First-principles data

PBEsol gives Pb2NbTiO6 (I4mm) a volume of 12.6 Å3/atom. PBE predicts that ilmenite-type zinc metagermanate (+1% biaxial strain in the (10-10) plane, other dimensions held) has a nearest-neighbor distance averaged over all atoms of 1.936 Å, a minimum distance from Zn to its nearest neighbors of 2.023 Å and a maximum first-shell Zn–neighbour separation r_max of 2.031 Å.